DFT results

Compound, Symmetry, Functional, Remark, Result
PrNi2Si2, I4/mmm, r²SCAN, 4f moments left out, magnetic moment per atom 0.00 Bohr magnetons per atom
KNa3BaP2, R3m, r2SCAN+rVV10, -, computed Kane parameter Ep for the transition across the lowest direct bandgap 5.91 eV